With HISS, we obtain for a regular Si-Si bond with added Cl near the interface of SiO2 on Si0.75Ge0.25(001) strained to Si (1.6 Å into the Si0.75Ge0.25 from interface 1) (remark: one site in one model; the passivant doesn't stay bonded at the defect; the defect moves or rebonds away from this site; its depth differs with its charge; not checked against measurements) a passivation reaction energy E_r (products minus reactants) using Cl2 molecules as the reference, with the Fermi level halfway between the Si0.75Ge0.25 band edges of -0.34 eV and an energy of passivation by HCl with release of 1/2 H2 (exothermic if negative), Fermi level at mid-gap of Si0.75Ge0.25 of 0.68 eV.
Calculations on a Ga dangling bond with N_3 back-bonding and an added Cl, near the SiO2/Al0.25Ga0.75N interface on the polar faces (in the Al0.25Ga0.75N layer, 0.6 Å from its metal-polar (0001) boundary with SiO2 (interface 1)) with r²SCAN (remark: one site in one model; the site was built around H, so may be tight; a lower structure may be missing; the passivant doesn't stay bonded at the defect; the defect moves or rebonds away from this site; not checked against measurements) yield a passivation reaction energy E_r (products minus reactants) using Cl2 molecules as the reference, with the Fermi level halfway between the Al0.25Ga0.75N band edges of -1.61 eV and an energy of passivation by HCl with release of 1/2 H2 (exothermic if negative), Fermi level at mid-gap of Al0.25Ga0.75N of -0.64 eV.
With r²SCAN, we obtain for a Ga DB (N_3 back-bonds) with added Cl near the SiO2/GaN(1-100) interface (at a depth of 0.6 Å in the GaN from interface 1) (remark: one site in one model; the site was built around H, so may be tight; a lower structure may be missing; not checked against measurements) a passivation reaction energy E_r (products minus reactants) using Cl2 molecules as the reference, with the Fermi level halfway between the GaN band edges of -0.79 eV and an energy of passivation by HCl with release of 1/2 H2 (exothermic if negative), Fermi level at mid-gap of GaN of 0.18 eV.
With HSE06, we obtain for a Si dangling bond (backed by two C and one N) with an added Cl near the nitrided SiO2/4H-SiC(11-20) interface (0.7 Å from interface 2, 4H-SiC side) (remark: one site in one model; the site was built around H, so may be tight; a lower structure may be missing; not checked against measurements) a passivation reaction energy E_r w.r.t. Cl2 molecules, with the Fermi energy at the centre of the 4H-SiC band gap (negative values exothermic) of -2.56 eV and a passivation reaction energy (negative if exothermic) from HCl, releasing 1/2 H2, Fermi level at mid-gap of 4H-SiC of -1.58 eV.
With r²SCAN, we obtain for an O vacancy plus Cl close to the interface between orthorhombic-phase HfO2(100) and amorphous SiO2 (0.3 Å beyond interface 1, inside orthorhombic HfO2) (remark: one site in one model; includes a wider rearrangement of the stack; not checked against measurements) a ΔE_r of passivation by Cl2 gas (ΔE_r < 0 exothermic), E_F = midgap of orthorhombic HfO2 of -1.45 eV and a passivation reaction energy (negative if exothermic) from HCl, releasing 1/2 H2 (Fermi level at mid-gap of orthorhombic HfO2) of -0.48 eV.
With r²SCAN, we obtain for a triply Ge-backbonded Ge dangling-bond defect with additional Cl close to where HfO2 meets the (001) face of germanium (0.4 Å into the germanium from its upper (001) interface with HfO2 (interface 1)) (remark: one site in one model; the site was built around H, so may be tight; a lower structure may be missing; not checked against measurements) a passivation energy relative to Cl2 molecules (negative if exothermic) with the Fermi level at Ge midgap of -0.56 eV and an energy of passivation by HCl with elimination of 1/2 H2 (E_F midway between the Ge VBM and CBM, negative if exothermic) of 0.41 eV.